1. tetragonal Sn3Y4La2O2 [No. 139], (101) surface plane, 4.6 Å thick: DFT (r2SCAN) surface energy per unit area 0.97 J m⁻²
2. monoclinic Ag5Pt7 [No. 10], (100) surface plane, 11.9 Å thick: PET-OMAD-S (machine-learned potential) surface energy per unit area 1.79 J m⁻²
3. TaNbAu2 [Cmm2], (010) surface, 4.2 Å film: optB88-vdW (remark: doubtful: it includes the strain energy of another functional's geometry) surface energy per unit area 1.91 J m⁻²
4. NaLiZnO2 [C2/m], (100) surface, 15.8 Å film: DFT (LDA) (remark: doubtful: it includes the strain energy of another functional's geometry) surface energy per unit area 0.58 J m⁻²
5. monoclinic AlGaP2 [No. 11], (001) surface plane, 6.4 Å thick: DFT (PBEsol) surface energy per unit area 0.84 J m⁻²
6. hexagonal IrV3Zr2 [No. 194], (10-10) surface plane, 8.9 Å thick: hybrid DFT (HSE06) (remark: doubtful: it includes the strain energy of another functional's geometry) surface energy per unit area 2.47 J m⁻²
7. ScTiNi2 [P4/mmm], (110) surface, 4.3 Å film: BEEF-vdW (remark: doubtful: it includes the strain energy of another functional's geometry) surface energy per unit area 1.43 J m⁻²
8. trigonal Zn2LaSrSi2 [No. 164], (11-20) surface plane, 10.5 Å thick: DFT (r2SCAN) surface energy per unit area 1.24 J m⁻²
9. rhombohedral Ti3VC3N [No. 160], (11-20) surface plane, 6.0 Å thick: HISS (remark: doubtful: it includes the strain energy of another functional's geometry) surface energy per unit area 3.67 J m⁻²
10. trigonal RbGeO6I [No. 149], (11-20) surface plane, 7.6 Å thick: SevenNet-0 (machine-learned potential) surface energy per unit area 0.66 J m⁻²
11. tetragonal Ga5PAs2Sb2 [No. 119], (100) surface plane, 6.2 Å thick: DFT (PBEsol) surface energy per unit area 0.66 J m⁻²
12. YNi6Ge6 [P6/mmm], (10-11) surface, 11.5 Å film: DFT (r2SCAN) surface energy per unit area 1.25 J m⁻²
13. hexagonal Ga3FeLa3Ge2 [No. 189], (10-10) surface plane, 18.5 Å thick: N12 (remark: doubtful: it includes the strain energy of another functional's geometry) surface energy per unit area 0.95 J m⁻²
14. trigonal Zn2CdS2Te [No. 156], (11-20) surface plane, 8.1 Å thick: SG4 (remark: doubtful: it includes the strain energy of another functional's geometry) surface energy per unit area 0.27 J m⁻²
15. tetragonal Sn2Pd4La [No. 140], (101) surface plane, 8.8 Å thick: PET-OMat-S (machine-learned potential) surface energy per unit area 1.01 J m⁻²
16. orthorhombic AlGa2Ru3 [No. 65], (010) surface plane, 19.0 Å thick: r²SCAN+SOC surface energy per unit area 1.91 J m⁻²